Computed values

an In$_2$TeS(100) slab [Pmn2$_1$, no. 31] (4.2 Å film) was studied in PET-MAD-S 1.6+D3(BJ) (machine-learned potential), where its E$_{surf}$ equals 0.28 J m⁻².
Within PBEsol, a TiWAgCu$_2$(110) slab [I4mm, no. 107] (5.7 Å film) is found to have an E$_{surf}$ of 2.17 J m⁻².
The (010) surface of AuGaO3 [Cc] (12.5 Å film) was studied in PBE+D3(BJ) (remark: doubtful: it includes the strain energy of another functional's geometry), where its E$_{surf}$ equals 0.80 J m⁻².
Within MACE-MPA-0 (machine-learned potential), the (11-20) surface of GaVC2 [R3m] (6.5 Å film) is found to have an E$_{surf}$ of 1.65 J m⁻².
Within PET-MAD-S 1.6 (machine-learned potential), a Co$_2$Al$_5$(001) slab [C2/m, no. 12] (5.9 Å film) is found to have an E$_{surf}$ of 1.73 J m⁻².
a vacancy-ordered double perovskite Cs$_2$TiCl$_6$(111) slab (11.8 Å film) was studied in PBE (remark: doubtful: it includes the strain energy of another functional's geometry), where its E$_{surf}$ equals 0.04 J m⁻².
Within optB86b-vdW, a L12 HfRh$_3$(111) slab (6.8 Å film) (remark: doubtful: it includes the strain energy of another functional's geometry) is found to have an E$_{surf}$ of 2.54 J m⁻².
Within PBEsol, a Ti$_2$CN(010) slab [Pmmn, no. 59] (6.4 Å film) is found to have an E$_{surf}$ of 1.66 J m⁻².